First-principles data

Ru2HfSi (No. 225) | DFT-r2SCAN | Hill-averaged shear modulus G_H: 123.7 GPa | Young's modulus (Voigt–Reuss–Hill average): 318.5 GPa | C11: 453.9 GPa | C12: 147.6 GPa | C44: 107.2 GPa
Al2PtIr (No. 67) | DFT (LDA) (remark: doubtful: it includes the strain energy of another functional's geometry) | E_form: -0.9 eV/atom